r²SCAN gives tetragonal ScZrZnAl (P4mm) a magnitude of e²qQ/h at the Zr site of 7.10 MHz, a highest NQR transition frequency for Zr of 2.13 MHz, an EFG Vzz (Zn) of 2.03 ×10²¹ V/m², a Zn quadrupolar asymmetry parameter ηQ of 0.00, a magnitude of e²qQ/h at the Zn site of 5.98 MHz and a highest NQR transition frequency for Zn of 1.79 MHz. r2SCAN+rVV10 predicts that CsDyBeSe3 (P21/m) has a magnitude of e²qQ/h at the Be site of 0.353 MHz and a highest NQR transition frequency for Be of 0.178 MHz.